First-principles data

HgCu$_{2}$SiTeS$_{3}$(110) surface (space group Cm); r2SCAN meta-GGA; specific surface energy: 0.33 J/m^2
Co3CuN (space group Pm-3m), j: 0.4, double counting: fixed, bands: pbesol, kelvin: 600; PBEsol+DMFT at 600 K with J = 0.4 eV and a fixed double counting, paramagnetic; E$_{g}$ (DMFT, paramagnetic): 0.0 eV; correlation-induced mass enhancement calculated with DMFT: 1.94; Sommerfeld coefficient γ per formula unit from DMFT: 73.8 mJ/(mol K²); largest long-lived local moment of the paramagnet along a single axis from dynamical mean-field theory: 0.52 μ_B; maximum instantaneous local moment along a single axis (DMFT): 1.44 μ_B
PdAgO$_{2}$ (space group P2/m); r²SCAN+rVV10; mass density: 7.90 g cm⁻³; energy relative to the most stable decomposition products: 8 meV per atom; crystal binding energy relative to isolated atoms: 3.77 eV per atom
filled skutterudite Fe$_{4}$LaP$_{12}$; r2SCAN meta-GGA; mass density: 5.13 g cm⁻³; energy relative to the most stable decomposition products: -2 meV per atom; crystal binding energy relative to isolated atoms: 4.28 eV per atom; DOS at E$_{F}$: 0.41 per eV per atom [measured: density 5.08 g/cm³ (X-ray density, X-ray diffraction)]
BaPtGe (space group P213), temperature: 1480, phases: melt; r2SCAN meta-GGA; mass density ρ of the liquid phase at 1480 K from first-principles MD: 7.25 g cm⁻³; average diffusion constant of atoms in the liquid at T = 1480 K by ab initio MD: 1.9 10⁻⁵ cm²/s; electronic density of states at the Fermi level of the liquid at 1480 K from ab initio molecular dynamics: 0.50 per eV and atom
CaCu5-type Cu$_{5}$Y; revTPSS; mass density: 7.87 g cm⁻³; DOS at E$_{F}$: 0.53 per eV per atom
LiZrAs (space group P4/nmm); r2SCAN meta-GGA; mass density: 5.64 g cm⁻³; energy relative to the most stable decomposition products: 25 meV per atom; crystal binding energy relative to isolated atoms: 4.39 eV per atom; DOS at E$_{F}$: 0.44 per eV per atom
Zn$_{2}$Hg$_{2}$TeSe$_{3}$ (space group C2); G0W0 with spin-orbit coupling; calculated energy gap: 0.74 eV